First-principles data

We ran r2SCAN+D3(BJ) on an atomically thin sheet of monoclinic ordered Hf0.75Zr0.25Se2 in No. 12 (1 monolayer) and found that its cleaving energy is 0.34 J m-2.

When a phosphorus atom occupying a sulfur lattice site (site 2 of 2) in monoclinic ordered LiInSe0.5S1.5 in No. 5 (16.7% P substitution) is calculated with r2SCAN+D4, the calculated widest gap in the density of states around E_F is 1.026 eV and the calculated gap between the highest occupied and lowest unoccupied levels is 0.593 eV.

We ran SevenNet-l3i5 (machine-learned potential) on rhombohedral ordered ScAl0.75Ga0.25O3 in No. 146 and found that its ΔE_f is -3.05 eV/atom.

We ran PET-OMAD-S (machine-learned potential) on monoclinic ordered In0.25Al0.75As0.75P0.25 in No. 8 and found that its cell volume per atom is 23.4 Å^3/atom.

When a (100)-oriented orthorhombic MgFeF4 surface in No. 65 (thickness t = 13.3 Å) is calculated with r2SCAN, the surface formation energy is 0.70 J m-2.

We ran LDA on a neutral Ge-on-C antisite in Si2CGe in R3m (28-atom cell) (remark: doubtful) and found that its DOS within ~0.4 eV of E_F is 0.253 states/eV per atom.

When a germanium atom occupying a silicon lattice site (next to 4 Mo, 2 Si and 4 W) in monoclinic W2Mo3Si3 in No. 15 (1 out of 12) is calculated with PBEsol, the DOS within ~0.4 eV of E_F is 0.588 states/eV per atom.

When a (100)-oriented monoclinic AgPt3Au2 surface in No. 5 (thickness t = 4.6 Å) is calculated with rev-vdW-DF2 (remark: doubtful), the DOS within ~0.2 eV of E_F is 0.808 states/eV per atom.

When a (010)-oriented orthorhombic MgCoF4 surface in No. 65 (thickness t = 6.6 Å) is calculated with PBE+U, the max. atomic spin moment m_s is 2.810 μ_B.

We ran r2SCAN on a tin atom occupying a silicon lattice site in cubic Co2CrSi in No. 225 (1 out of 8) and found that its DOS within ~0.4 eV of E_F is 0.435 states/eV per atom, its net magnetic moment of the simulation cell (spin only) is 32 μ_B and its max. atomic spin moment m_s is 2.177 μ_B.

We ran PBE+D3(BJ) on a neutral carbon interstitial in laitakarite (Bi4Se3) in No. 166 (selenium-rich, 28 atoms/cell) and found that its formation enthalpy is 3.94 eV.

We ran PBE on W5Mo2 in Fmmm and found that its lattice constant a is 3.177 angstrom, its lattice constant b is 4.491 angstrom, its lattice parameter c is 31.49 angstrom, its density is 16.43 g/cc, its average nearest-neighbor distance is 2.747 angstrom and its shortest interatomic distance is 2.740 angstrom.